DFT results

Calculations on a neutral missing Zr atom (VZr) in ZrNi4Zn in F-43m (24-atom cell, μi = μi(pure element)) with DFT-LDA (remark: doubtful: it includes the strain energy of another functional's geometry) yield a ΔEf of 4.53 eV.

Calculations on a (1 0 0) slab of diplatinum silicide (Pt2Si) in I4/mmm (slab thickness = 3.9 Å) with DFT (PBEsol) yield a mean nearest-neighbour (NN) spacing of 2.409 angstrom, a height difference between the highest and lowest nuclei in the film of 1.946 angstrom and a minimum interatomic distance of 2.409 angstrom.

With HSE06@PBE, we obtain for Cd on the Ga site (CdGa) in a sheet of InGaTe2 (site fraction 1/9) (remark: doubtful) a net spin magnetization integrated over the cell of 0.990 Bohr magnetons.

With SevenNet-l3i5 (machine-learned potential), we obtain for a neutral missing Si atom (VSi) (site 3 of 3) in Sn2Si3C2Ge3 in P1 (30-atom cell, μi = μi(pure element)) (remark: doubtful: it relaxed to a cell whose proportions differ from the given one's by over 8%) a ΔEf of 0.11 eV.

Calculations on Li4Au2GaAs in Cm with PET-OMat-S (machine-learned potential) yield an average volume per atom of 15.4 Å³ per atom.

Calculations on the neutral Si self-interstitial (Si_i) in α-trisilicon tetranitride (Si-rich environment, 28 atoms per supercell) with DFT (PBEsol) yield a ΔEf of 5.45 eV.

With DFT (PBEsol), we obtain for a (0 1 0) slab of CdCuGe in Ima2 (slab thickness = 6.3 Å) a surface energy γ of 0.88 J/m².

Calculations on an isolated sheet of HfZr3S8 in P-3m1 (2 monolayers) with HSE06@PBE yield a calculated E_gap of 1.99 eV.

With DFT-LDA, we obtain for PtPdSi in P31m a DOS near EF (about ±0.4 eV) of 0.201 states/eV per atom.

Calculations on VSn2MoO8 in Imm2 with DFT-LDA yield a calculated E_gap of 0.00 eV.

With PET-OMat-S (machine-learned potential), we obtain for a (1 0 0) slab of TaWN2 in Imm2 (slab thickness = 7.2 Å) a surface energy γ of 2.17 J/m².

Calculations on CdZnO2 in R-3m with r2SCAN+SOC (remark: doubtful: the average over energy may be far from the value at the Fermi level itself, and can even change the other way) yield a DOS near EF (about ±0.4 eV) of 0.007 states/eV per atom.